LC-ωPBE-D3(BJ)/SMD//B3LYP-D4 run on scission by HF(aq) with H3PO4(aq) of the Si–N bond in the Si(NH2)3-NHSiH3 cluster model of SiN_x, explicit solvation by 3 extra waters, 1 molar etchant in preassociated form, associative channel (remark: this method missed its lab check; probably overstates the barrier, as another protonated group would leave first; a deeper minimum may come first, from which it would be higher; ωB97M-V's Si-N barriers are far below those from measured etch rates) finished: overall free-energy barrier ΔG‡ (25 °C, largest climb from the reactants or any earlier minimum) = 49.6 kJ/mol, base-10 logarithm of the per-bond Eyring rate in s⁻¹ at 25 °C and a pre-associated etchant concentration of 1 mol L⁻¹ = 4.1
r2SCAN+rVV10 run on short-circuited Mo(110)/Pca2_1-ZrO2(001)/Mo(110) heterostructure, 8 cation planes thick, bcc Mo strained to fit the film, abrupt single-domain model, polarization counted from cubic fluorite, with 1/2 O removed and 1/2 F added for each outermost cation at its top interface, polarized toward the top interface, planes counted from the interface that the polarization points away from (remark: not checked against measurements) finished: PDOS of cation plane 7 at the Fermi level = 0.0079 per eV per cation, PDOS of cation plane 8 at the Fermi level = 0.19 per eV per cation
r2SCAN+rVV10 run on SiO2(101) (α-cristobalite, 4.9 single silanols/nm²), gain peak (mostly the antisymmetric Si-O stretch of O bonded to two Si) in the infrared difference spectrum (after less before, reacting groups only, field normal to the surface, 20 cm-1 line width) of the step O-SiMe3* + Si2Cl6 → O-Si(SiCl3)Cl2* + SiMe3Cl (earlier: SiMe3(NMe2) binds at O-H and loses NMe2 as HNMe2; SiCl3 = trichlorosilyl), supercell cross-section 1.6 nm² (remark: such values missed their lab check in r2SCAN+rVV10; the product may have lower forms) finished: vibrational frequency in the harmonic approximation = 1119 1/cm
PBEsol on r2SCAN geometries run on Mo2C (No. 60), Mo-site Na (Na_Mo) (remark: not checked against measurements) finished: heat of solution of sodium (references: bulk Na and bulk Mo) = 2.85 eV